| crystal | case | method | remark | result |
|---|---|---|---|---|
| wet-etch step in which HCl in water breaks the Ga-Sb bond of the GaSb cluster model GaCl<sub>2</sub>(H<sub>2</sub>O)-SbH<sub>2</sub> | 3 further explicit waters, etchant at 1 mol/L, its parts already together, a second alternative to the lowest path found, a path on which the metal first binds the new group | ωB97M-V/C-PCM//B3LYP-D4 | this method missed its lab check; the vibrations don't confirm a saddle; the metal has fewer neighbors than in many solids, so may react far more easily than its film; the metal may hold too few waters; ωB97M-V's barriers on metals are below measured ones | Gibbs energy barrier at 25 °C (largest rise from the reactants or any minimum reached first) 84.3 kJ/mol |
| Si–Si bond cleavage by water in the Si cluster model Si(SiH<sub>3</sub>)(OH)<sub>2</sub>-SiH<sub>3</sub> in the aqueous phase | 2 additional explicit water molecules, pure water, direct pathway without an adduct, not the lowest path found | ωB97M-V/C-PCM//B3LYP-D4 | this method missed its lab check | Gibbs energy barrier at 25 °C (largest rise from the reactants or any minimum reached first) 108.2 kJ/mol |
| aqueous oxidation of the Si-H bond in SiH<sub>3</sub>-H by H<sub>2</sub>O<sub>2</sub> with NH<sub>3</sub> | 3 additional explicit waters, 1 M preassociated etchant, alternative (not the lowest) path, one-step oxidation | ωB97M-V/SMD//B3LYP-D4 | this method missed its lab check | Gibbs energy barrier at 25 °C (largest rise from the reactants or any minimum reached first) 118.2 kJ/mol |
| splitting of the Zn(OH)(H<sub>2</sub>O)<sub>2</sub>-OZn(OH)(H<sub>2</sub>O)<sub>2</sub> cluster at its Zn-O linkage by H<sub>2</sub>PO<sub>4</sub>⁻ in aqueous medium (model for IGZO, ITO and other In, Ga, Zn or Sn oxides) | explicit solvation by 3 extra H2O, etchant conc. 1 M, alternate mechanism to the lowest found, via initial addition of the new ligand to the metal | ωB97M-V/C-PCM//B3LYP-D4 | this method missed its lab check; the metal has fewer neighbors than in many solids, so may react far more easily than its film; the metal may hold too few waters; ωB97M-V's barriers on metals are below measured ones; forms with a further bridge, which can be much lower, were left out | Gibbs energy barrier at 25 °C (largest rise from the reactants or any minimum reached first) 33.9 kJ/mol |
| the aqueous cleavage of the Si-O bond of SiF3-OSi(OH)3 (a cluster model of SiO2) by acetic acid | 3 further explicit waters, etchant at 1 mol/L, an alternative to the lowest path found, associative path | r²SCAN-D4/SMD//B3LYP-D4 | this method missed its lab check | Gibbs energy barrier at 25 °C (largest rise from the reactants or any minimum reached first) 48.1 kJ/mol |
| acid hydrolysis of the Si–Si bond in the silicon cluster model Si(SiH<sub>3</sub>)<sub>2</sub>F-SiH<sub>3</sub> by H<sub>3</sub>O⁺ in aqueous solution | extra explicit waters: 3, etchant: 1 M, mechanism: associative | ωB97M-V/C-PCM//B3LYP-D4 | this method missed its lab check; probably too high, as the hydronium must stay beside the bond | Gibbs energy barrier at 25 °C (largest rise from the reactants or any minimum reached first) 198.3 kJ/mol; log10 of the Eyring rate per bond in s⁻¹ (25 °C, 1 mol/L of etchant) -22.0 |
| aqueous cleavage of the Si-C bond of Si(OH)-CH2 at a corner of the cage Si4(CH2)6, whose other corners bear H (a cluster model of SiC) by acid hydrolysis with H3O⁺ | with 3 extra water molecules treated explicitly, 1 mol L⁻¹ etchant, via a dissociative pathway | ωB97M-V/C-PCM//B3LYP-D4 | this method missed its lab check; probably too high, as the hydronium must stay beside the bond | Gibbs energy barrier at 25 °C (largest rise from the reactants or any minimum reached first) 156.2 kJ/mol; log10 of the Eyring rate per bond in s⁻¹ (25 °C, 1 mol/L of etchant) -14.6 |
| aqueous-phase scission of the silicon–germanium bond in SiF<sub>3</sub>-Ge(GeH<sub>3</sub>)<sub>3</sub> (a molecular model for SiGe) by the F⁻ ion | extra explicit waters: 3, etchant: 1 M, mechanism: associative | LC-ωPBE-D3(BJ)/SMD//B3LYP-D4 | this method missed its lab check; rough, as its top isn't a saddle; ωB97M-V's barriers for Ge and SiGe are far above those from measured etch rates | Gibbs energy barrier at 25 °C (largest rise from the reactants or any minimum reached first) 53.4 kJ/mol; log10 of the Eyring rate per bond in s⁻¹ (25 °C, 1 mol/L of etchant) 3.4 |
| aqueous cleavage of the Si-O bond of Si(OH)3-OSO2OH (a cluster model of SiO2 in sulfuric acid) by HO2⁻ (keeping its O-O bond) | with 3 extra explicit water molecules and 1 M etchant, via an associative route other than the lowest route identified | ωB97M-V/SMD//B3LYP-D4 | this method missed its lab check | Gibbs energy barrier at 25 °C (largest rise from the reactants or any minimum reached first) 47.0 kJ/mol |
| HF<sub>2</sub>⁻/NH<sub>4</sub>⁺-driven aqueous cleavage of the Si-N bond in the SiO_xN_y model cluster Si(OSiH<sub>3</sub>)(NH<sub>2</sub>)<sub>2</sub>-NHSiH<sub>3</sub> | 1 M pre-complexed etchant, +3 explicit H2O, associative route, alternative to the lowest route found | LC-ωPBE-D3(BJ)/SMD//B3LYP-D4 | this method missed its lab check; ωB97M-V's Si-N barriers are far below those from measured etch rates | Gibbs energy barrier at 25 °C (largest rise from the reactants or any minimum reached first) 76.5 kJ/mol |
| cleavage of the Si–O bond in the Ga silicate model cluster SiF<sub>3</sub>-OGa(OH)<sub>2</sub>(H<sub>2</sub>O) by aqueous HF | with 3 extra explicit water molecules and 1 M etchant, via an associative route other than the lowest route identified | LC-ωPBE-D3(BJ)/SMD//B3LYP-D4 | this method missed its lab check; the metal has fewer neighbors than in many solids, so may react far more easily than its film; the metal may hold too few waters; forms with a further bridge, which can be much lower, were left out | Gibbs energy barrier at 25 °C (largest rise from the reactants or any minimum reached first) 40.5 kJ/mol |
| the aqueous cleavage of the Si-N bond of Si(OSi(OH)3)(OH)2-NHSiH3 (a cluster model of nitride with silica on it) by HF2⁻ with NH4⁺ | 3 further explicit waters, etchant at 1 mol/L, its parts already together, associative path | PBE0-D3(BJ)/SMD//B3LYP-D4 | this method missed its lab check; ωB97M-V's Si-N barriers are far below those from measured etch rates | Gibbs energy barrier at 25 °C (largest rise from the reactants or any minimum reached first) 40.9 kJ/mol; log10 of the Eyring rate per bond in s⁻¹ (25 °C, 1 mol/L of preassociated etchant) 5.6 |
| the aqueous cleavage of the Ge-O bond of Ge(OH)-OGeOH (a cluster model of GeO) by HF | 3 further explicit waters, etchant at 1 mol/L, a second alternative to the lowest path found, associative path | r²SCAN-D4/SMD//B3LYP-D4 | this method missed its lab check; rough, as a constrained structure stands in for a saddle | Gibbs energy barrier at 25 °C (largest rise from the reactants or any minimum reached first) 33.4 kJ/mol |
| Ge-S bond breaking by H2O in the water-solvated GeH<sub>2</sub>(OH)-SGeH<sub>3</sub> cluster model of GeS<sub>2</sub> | alternative associative route rather than the lowest found, in neat water with 3 additional explicit waters | LC-ωPBE-D3(BJ)/SMD//B3LYP-D4 | this method missed its lab check; rough, as a constrained structure stands in for a saddle | Gibbs energy barrier at 25 °C (largest rise from the reactants or any minimum reached first) 97.0 kJ/mol |
| H<sub>3</sub>PO<sub>4</sub>-induced Si–O bond scission in Si(CH<sub>3</sub>)(OH)<sub>2</sub>–OSiH<sub>3</sub> (low-k OSG cluster model) in water | with 4 extra explicit water molecules and 1 M etchant, via an associative route other than the lowest route identified | r²SCAN-D4/SMD//B3LYP-D4 | this method missed its lab check | Gibbs energy barrier at 25 °C (largest rise from the reactants or any minimum reached first) 73.3 kJ/mol |
| aqueous cleavage of the Si-Si bond of SiH-Si at a corner of a ten-atom cage cut from silicon and capped with H, as on a (111) face (a cluster model of silicon) by acid hydrolysis with H3O⁺ | explicit solvation +3 H2O, 1 M etchant, an alternative to the best path found, dissociative | LC-ωPBE-D3(BJ)/SMD//B3LYP-D4 | this method missed its lab check; rough, as a constrained structure stands in for a saddle; probably too high, as the hydronium must stay beside the bond | Gibbs energy barrier at 25 °C (largest rise from the reactants or any minimum reached first) 220.4 kJ/mol |